gaseous WH2F3, name: trifluorodihydridotungsten | B2GP-PLYP-D3(BJ)//ωB97X-D3(BJ) (remark: not checked against measurements; a ground state's spin is unsure) | electron affinity (adiabatic): 2.12 eV | anion VDE: 2.45 eV
gaseous Ni(CO)4, name: tetracarbonylnickel | PBE0-D3(BJ)//ωB97X-D3(BJ) (remark: not checked against measurements; the ion is at best metastable) | electron affinity (adiabatic): 0.28 eV | anion VDE: 1.09 eV
gaseous C6H5Br, name: bromobenzene | PBE0-D3(BJ)//ωB97X-D3(BJ) (remark: not checked against measurements) | electron affinity (adiabatic): 0.11 eV | anion VDE: 2.37 eV
gaseous ZrCl3(thf), name: trichloro(tetrahydrofuran)zirconium | ωB97M-V//ωB97X-D3(BJ) (remark: not checked against measurements; a ground state's spin is unsure; spin-contaminated) | electron affinity (adiabatic): 0.70 eV
gaseous SiH(CF3), name: hydrido(trifluoromethyl)silicon | PBE0-D3(BJ)//ωB97X-D3(BJ) (remark: this method's mean absolute error is over its lab check's limit) | electron affinity (adiabatic): 1.87 eV
gaseous WI, name: tungsten monoiodide | CCSD(T)//ωB97X-D3(BJ) (remark: not checked against measurements; includes a large, rough spin-orbit shift; a ground state's spin is unsure) | electron affinity (adiabatic): 1.77 eV
gaseous YCl(NEtMe), name: chloro(ethylmethylamido)yttrium | ωB97M-V//ωB97X-D3(BJ) (remark: not checked against measurements) | electron affinity (adiabatic): 1.02 eV
gaseous Mo(dmae), name: (2-dimethylaminoethoxo)molybdenum | PBE0-D3(BJ)//ωB97X-D3(BJ) (remark: not checked against measurements; a ground state's spin is unsure) | EA_ad (rearranged anion structure): 0.24 eV | anion VDE (rearranged anion structure): 0.62 eV
gaseous InF2(NHMe2), name: (dimethylamine)difluoroindium | ωB97M-V//ωB97X-D3(BJ) (remark: not checked against measurements) | electron affinity (adiabatic): 2.42 eV
gaseous CHF2CHF2, name: 1,1,2,2-tetrafluoroethane | CCSD(T)//ωB97X-D3(BJ) (remark: not checked against measurements; the ion is at best metastable) | adiabatic electron affinity (AEA) with the anion as a loose complex of fragments: -0.53 eV | anion VDE (anion is a weakly bound complex of fragments): 4.41 eV
gaseous ZrCpCl, name: chloro(cyclopentadienyl)zirconium | PBE0-D3(BJ)//ωB97X-D3(BJ) (remark: not checked against measurements; a ground state's spin is unsure) | electron affinity (adiabatic): 0.85 eV | anion VDE: 0.89 eV
gaseous C4F5 (SMILES F[C]1C(F)=C(F)C1(F)F) | ωB97M-V//ωB97X-D3(BJ) (remark: not checked against measurements) | electron affinity (adiabatic): 2.12 eV
gaseous CH2NHMe, name: methylaminomethyl radical | r2SCAN-D4//ωB97X-D3(BJ) (remark: this method's mean absolute error is over its lab check's limit; more diffuse functions might bind the anion more; the ion is at best metastable) | electron affinity (adiabatic): -0.63 eV
gaseous Ni(OAc), name: (acetato)nickel | CCSD(T)//ωB97X-D3(BJ) (remark: not checked against measurements; a ground state's spin is unsure) | electron affinity (adiabatic): 0.50 eV | anion VDE: 1.09 eV
gaseous RuMe2, name: dimethylruthenium | ωB97M-V//ωB97X-D3(BJ) (remark: not checked against measurements; a ground state's spin is unsure) | electron affinity (adiabatic): 1.04 eV | anion VDE: 1.74 eV
gaseous HfMe4, name: tetramethylhafnium | ωB97M-V//ωB97X-D3(BJ) (remark: not checked against measurements; the ion is at best metastable) | electron affinity (adiabatic): -0.31 eV | anion VDE: 0.53 eV
gaseous TiH2, name: titanium dihydride | PBE0-D3(BJ)//ωB97X-D3(BJ) (remark: not checked against measurements; a ground state's spin is unsure) | electron affinity (adiabatic): 0.66 eV
gaseous AlMe2(OAc), name: (acetato)dimethylaluminium | CCSD(T)//ωB97X-D3(BJ) (remark: not checked against measurements; the ion is at best metastable) | electron affinity (adiabatic): -0.22 eV | anion VDE: 1.20 eV
gaseous CF2ClCF2Cl, name: 1,2-dichlorotetrafluoroethane | r2SCAN-D4//ωB97X-D3(BJ) (remark: not checked against measurements) | adiabatic electron affinity (AEA) with a strongly stretched anion geometry: 1.05 eV | anion vertical detachment energy (anion greatly stretched): 3.03 eV
gaseous TiCpF2, name: (cyclopentadienyl)difluorotitanium | PBE0-D3(BJ)//ωB97X-D3(BJ) (remark: not checked against measurements; a ground state's spin is unsure) | electron affinity (adiabatic): 0.57 eV | anion VDE: 0.97 eV
gaseous CH3CHFCH2 | ωB97M-V//ωB97X-D3(BJ) (remark: not checked against measurements) | adiabatic electron affinity (AEA) with the anion as a loose complex of fragments: 1.77 eV
gaseous GaMe2(iBu), name: isobutyldimethylgallium | r2SCAN-D4//ωB97X-D3(BJ) (remark: not checked against measurements; the ion is at best metastable) | electron affinity (adiabatic): 0.02 eV | anion VDE: 0.77 eV
gaseous Cu(nacnac)(NH3), name: ammine(N,N'-dimethyl-2,4-pentanediiminato)copper | PBE0-D3(BJ)//ωB97X-D3(BJ) (remark: not checked against measurements; the ion is at best metastable; a dipole-bound anion wouldn't show in this basis) | adiabatic electron affinity (AEA) with the anion as a loose complex of fragments: -0.52 eV
gaseous SbH3, name: antimony trihydride | ωB97M-V//ωB97X-D3(BJ) (remark: not checked against measurements; the ion is at best metastable) | electron affinity (adiabatic): -0.66 eV | anion VDE: 0.55 eV
gaseous Rh(MeCp)(C2H4)2, name: bis(ethylene)(methylcyclopentadienyl)rhodium | B2GP-PLYP-D3(BJ)//ωB97X-D3(BJ) (remark: not checked against measurements; the ion is at best metastable) | electron affinity (adiabatic): -0.28 eV | anion VDE: 0.39 eV
gaseous RhO(OH), name: hydroxooxorhodium | B2GP-PLYP-D3(BJ)//ωB97X-D3(BJ) (remark: not checked against measurements) | electron affinity (adiabatic): 2.22 eV
gaseous Ta(NEt)H2, name: (ethylimido)dihydridotantalum | ωB97M-V//ωB97X-D3(BJ) (remark: not checked against measurements; a ground state's spin is unsure) | electron affinity (adiabatic): 0.82 eV
gaseous TeO3, name: tellurium trioxide | PBE0-D3(BJ)//ωB97X-D3(BJ) (remark: this method's mean absolute error is over its lab check's limit) | electron affinity (adiabatic): 3.89 eV
gaseous N2F4, name: tetrafluorohydrazine | CCSD(T)//ωB97X-D3(BJ) (remark: not checked against measurements) | adiabatic electron affinity (AEA) with the anion as a loose complex of fragments: 1.90 eV | anion VDE (anion is a weakly bound complex of fragments): 4.94 eV
gaseous Te2, name: ditellurium | B2GP-PLYP-D3(BJ)//ωB97X-D3(BJ) | electron affinity (adiabatic): 2.08 eV
gaseous tBuI, name: tert-butyl iodide | PBE0-D3(BJ)//ωB97X-D3(BJ) (remark: not checked against measurements) | adiabatic electron affinity (AEA) with the anion as a loose complex of fragments: 1.00 eV | anion VDE (anion is a weakly bound complex of fragments): 2.90 eV
gaseous IrMeF, name: fluoro(methyl)iridium | B2GP-PLYP-D3(BJ)//ωB97X-D3(BJ) (remark: not checked against measurements; includes a large, rough spin-orbit shift; a ground state's spin is unsure) | EA_ad (rearranged anion structure): 2.52 eV